DFT results

At the WC level, CsRbZn2I6 (Cm) (remark: doubtful: it includes the strain energy of another functional's geometry) shows a formation enthalpy of -1.14 eV/atom.

At the DFT-PBEsol level, Ga2La3 (I4/mmm, #139) shows a formation enthalpy of -0.43 eV/atom.

According to hybrid DFT (HSE06), Li2KP (Fm-3m, #225) has a formation enthalpy of -0.44 eV/atom.

At the RPA@r2SCAN level, SnAl3 (Pm-3m, #221) shows a formation enthalpy of 0.15 eV/atom.

According to DFT (r2SCAN), InZnAuTi (F-43m, #216) has a formation enthalpy of -0.15 eV/atom.

According to DFT (LDA), plumbic oxide (Pnma, #62) (remark: doubtful: it includes the strain energy of another functional's geometry) has a formation enthalpy of -1.09 eV/atom. Measurements on PbO2 (β, P42/mnm) find a formation enthalpy of -276.7 kJ/mol (298 K).

According to DFT (r2SCAN), Pb2Sn2SSe2Te (Pmm2, #25) has a formation enthalpy of -0.48 eV/atom.

At the hybrid DFT (HSE06) level, ZrCo2P2 (I4/mmm) shows a formation enthalpy of -0.91 eV/atom.

At the WC level, Cd3MgSe2S2 (Cmm2, #35) shows a formation enthalpy of -0.79 eV/atom.

At the DFT (r2SCAN) level, Hf4GeC3 (Pm-3m, #221) shows a formation enthalpy of -0.66 eV/atom.

At the DFT-PBEsol level, HgSb2S2Cl2 (C2/m, #12) shows a formation enthalpy of -0.47 eV/atom.

At the SCAN+rVV10 level, Y2SiTe (I41/amd) (remark: doubtful: it includes the strain energy of another functional's geometry) shows a formation enthalpy of -1.22 eV/atom.